formula  system  functional  remark  result
2-atom Mn cluster on the bare ZrN(100) surface  lowest flat-lying form  r2SCAN+rVV10  -  shortest Mn-Mn internuclear distance in the cluster 2.85 angstrom; shortest interatomic distance to N in the surface 2.05 angstrom; cluster net charge from Bader analysis -0.16 e; sum of the Hirshfeld spin moments of the cluster atoms 9.2 μB; adhesion energy of the cluster to the support, without cluster relaxation energy (positive = attractive) 4.32 eV
5-atom manganese nucleus on clean WC(0001) (W-terminated)  lowest heaped or upright form  r2SCAN+rVV10  -  shortest Mn-Mn internuclear distance in the cluster 2.69 angstrom; shortest interatomic distance to W in the surface 2.65 angstrom; cluster net charge from Bader analysis 0.73 e; sum of the Hirshfeld spin moments of the cluster atoms 12.7 μB; adhesion energy of the cluster to the support, without cluster relaxation energy (positive = attractive) 10.59 eV
5-atom Mn cluster on clean beta-phase Si$_{3}$N$_{4}$(0001)  lowest heaped or upright form  r2SCAN+rVV10  an atom lies within the surface; the surface is metastable, as it has a lower form  shortest Mn-Mn internuclear distance in the cluster 2.62 angstrom; shortest interatomic distance to N in the surface 2.00 angstrom; cluster net charge from Bader analysis 3.64 e; sum of the Hirshfeld spin moments of the cluster atoms 14.8 μB; adhesion energy of the cluster to the support, without cluster relaxation energy (positive = attractive) 13.35 eV
3-atom Mn cluster on H-passivated Si(111) with one H per surface Si atom  lowest form found, including any reaction with the surface  r2SCAN+rVV10  it reacts with the surface, and a lower structure may well be missing; its magnetic state differs between methods  shortest Mn-Mn internuclear distance in the cluster 2.51 angstrom; shortest interatomic distance to H in the surface 1.76 angstrom; sum of the Hirshfeld spin moments of the cluster atoms 12.4 μB; adhesion energy of the cluster to the support, without cluster relaxation energy (positive = attractive) 4.25 eV
6-atom Mn cluster on α-cristobalite SiO$_{2}$(101) at 4.9 F nm⁻²  lowest heaped or upright form  r2SCAN+rVV10  its magnetic state differs between methods  shortest Mn-Mn internuclear distance in the cluster 2.31 angstrom; shortest interatomic distance to O in the surface 1.97 angstrom; cluster net charge from Bader analysis 1.06 e; sum of the Hirshfeld spin moments of the cluster atoms 11.9 μB; adhesion energy of the cluster to the support, without cluster relaxation energy (positive = attractive) 1.45 eV
a 5-atom Mn cluster on Ti(0001)  lowest heaped or upright form  PBEsol  includes a change of the slab's own moment; the program warned about an electronic state; the slab's magnetism may be an artefact; its magnetic state differs between methods  shortest Mn-Mn internuclear distance in the cluster 2.24 angstrom; shortest interatomic distance to Ti in the surface 2.24 angstrom; sum of the Hirshfeld spin moments of the cluster atoms 6.8 μB; adhesion energy of the cluster to the support, without cluster relaxation energy (positive = attractive) 11.12 eV
adsorbed Mn4 cluster on the basal plane of monolayer 1T-PtSe$_{2}$  lowest heaped or upright form  r2SCAN+rVV10  its magnetic state differs between methods  shortest Mn-Mn internuclear distance in the cluster 2.67 angstrom; shortest interatomic distance to Se in the surface 2.51 angstrom; cluster net charge from Bader analysis 2.12 e; sum of the Hirshfeld spin moments of the cluster atoms 9.1 μB; adhesion energy of the cluster to the support, without cluster relaxation energy (positive = attractive) 4.81 eV